Ni7SiAl8 (space group Cmmm), pair in the middle configuration by r2SCAN meta-GGA -> minimum Si–Si separation 4.053 Å
Mg4PdZn2 intermetallic (space group R-3m), (0001) surface plane, 7.2-Å-thick slab by HSE06 hybrid DFT (remark: doubtful: it includes the strain energy of another functional's geometry) -> specific surface energy 0.77 J/m2